Calculated properties

compound	space group	case	theory	remark	smallest-magnitude ¹⁹F HFC tensor principal component [MHz]	principal value of A(¹⁹F) with the second-largest magnitude [MHz]	¹⁹F principal hyperfine coupling constant (largest in magnitude) [MHz]	core contribution to the ¹⁹F Fermi-contact hyperfine coupling [MHz]
monoclinic HfO2	P21/c	F on O's site next to F on O's site, charge -1, spin 1/2, on the O site with 3 Hf at a mean 2.08 Å and the O site with 3 Hf at a mean 2.08 Å, about C1 symmetry, nucleus: F with 3 Hf at 2.23 to 2.33 Å, 1 F at 2.28 Å and 2 O at 2.53 to 2.54 Å, part of the defect, 2.23 Å from the atom with the most spin	hybrid DFT (HSE06)	in a test radical the isotropic part was over 25% off the all-electron value	-1.97	3.25	46.3	-6.49
4H-silicon carbide	-	fluorine substituting for carbon next to a missing silicon atom (F_C–v_Si), 4H polytype, charge +2, spin 3/2, on the hexagonal site of Si and the quasi-cubic site of C, about Cs symmetry, nucleus: F with 2 Si at 1.89 to 1.90 Å, part of the defect, 3.29 Å from the atom with the most spin	hybrid DFT (HSE06)	a state with opposed spins is lower; not HSE06's ground state; in a test radical the isotropic part was over 25% off the all-electron value	0.37	1.02	13.2	-3.51